First-principles data

Task: estimate the DFT (PBE) result for a sheet of SnPt3S2Se6.
Answer: ionization potential (IP) 5.5 eV

Task: estimate the GW (G₀W₀@PBE) result for rock-salt barium monoselenide.
Answer: calculated minimum vertical band gap 3.268 eV
Experiment gives BaSe (Fm-3m) a smallest direct gap of 3.66 eV (NaCl structure, 2 K, at X).

Task: estimate the DFT (PBEsol) result for HgCdSe2 (space group P-4m2) (at 1 GPa).
Answer: mean atomic volume 29 Å³ per atom

Task: estimate the DFT-LDA result for TiTaSi2 (space group Cmmm) ((010)-plane biaxial strain: +1.6%) (remark: without LO-TO splitting).
Answer: ω_max(Γ) 359 cm-1

Task: estimate the DFT-LDA result for TlSbSTe (space group Pmm2) (remark: doubtful: it includes the strain energy of another functional's geometry).
Answer: E_form -0.1 eV/atom

Task: estimate the DFT (r2SCAN) result for GaSc5Y2N8 (space group P4/mmm).
Answer: mean atomic volume 12 Å³ per atom

Task: estimate the DFT (PBE) result for germanium oxide (space group C2221) ((001)-plane biaxial strain: +2%) (remark: doubtful).
Answer: direction-averaged hole mass m_h (harmonic mean) 3.658 m₀

Task: estimate the DFT (PBEsol) result for Ga2AlN3 (space group Immm) (-1% uniaxial strain along [001]).
Answer: effective mass of electrons 0.29 m₀

Task: estimate the rev-vdW-DF2 result for ZnHg2CdTe4 (space group Pmm2).
Answer: mean atomic volume 35 Å³ per atom

Q: What does DFT (PBE) give for gallium(III) antimonide (space group P4/mmm) (at 1.5 GPa)?
A: The mean atomic volume is 24 Å³ per atom.

Q: What does CHGNet 0.3.0 (machine-learned potential) give for PtPdGeSi (space group P21/m) (+0.5% biaxial strain in the (100) plane)?
A: The strain-induced change in total energy is 0.166 meV per atom and the half-trace of the in-plane stress tensor (compression negative) is 0.374 GPa.

Q: What does rev-vdW-DF2 give for InBN2 (space group R32) (at 4 GPa)?
A: The DOS within ~0.4 eV of E_F is 0.125 states/eV per atom.

Q: What does DFT (PBE) give for Nb2AsP (space group Cm) (+2% uniaxial strain along [100])?
A: The longest Nb–neighbour distance in the first coordination sphere is 2.658 Å and the average strain perpendicular to the loading direction is -0.520 %.

Task: estimate the DFT (PBE) result for Ir2LiNaO4 (space group P2/m) ((010)-plane biaxial strain: -1.2%).
Answer: mean atomic volume 11 Å³ per atom

Task: estimate the PBE+D3(BJ) result for AuK5CO (space group R3m).
Answer: calculated E_gap 0.0 eV

Q: What does DFT (r2SCAN) give for HfW3O8 (space group P2/m)?
A: The E_form is -2.3 eV/atom.

Task: estimate the WC result for ZnMgSc4S8 (space group F-43m).
Answer: calculated E_gap 0.9 eV

Task: estimate the EAM (force field) result for CuCo3WTa (space group R3m) ((0001)-plane biaxial strain: -0.5%).
Answer: strain-induced change in total energy 0.682 meV per atom and half-trace of the in-plane stress tensor (compression negative) -1.661 GPa

Q: What does DFT (PBEsol) give for CuMnF4 (space group Cmmm) (at the lattice parameters of MnFeF4)?
A: The DOS within ~0.2 eV of E_F is 0.444 states/eV per atom, the spin polarization near the Fermi level is 100 % and the max. atomic spin moment m_s is 4.175 μ_B.

Task: estimate the MACE-MPA-0 (machine-learned potential) result for AgCo (space group P2/m) (remark: without LO-TO splitting).
Answer: ω_max(Γ) 227 cm-1

Q: What does hybrid DFT (HSE06) give for LaCuK2Cl6 (space group Fm-3m) (at 2 GPa)?
A: The calculated E_gap is 3.9 eV.

Task: estimate the DFT (PBEsol) result for PdCoGe2 (space group P21) (at the lattice parameters of RuPdGe2).
Answer: DOS within ~0.2 eV of E_F 0.517 states/eV per atom

Task: estimate the DFT (PBE) result for In4PAs2Sb (space group Amm2) (uniaxial [010] strain of +1.6%).
Answer: a-axis length 4.412 Å, unit-cell parameter b 8.996 Å, lattice parameter c 12.38 Å, volumetric mass density 5.151 g cm⁻³, mean NN distance 2.665 Å and minimum distance from In to its nearest neighbors 2.627 Å

Q: What does PET-OMAD-S (machine-learned potential) give for GaIn4As2Sb3 (space group R3m)?
A: The elastic stiffness constant C44 is 19.08 GPa.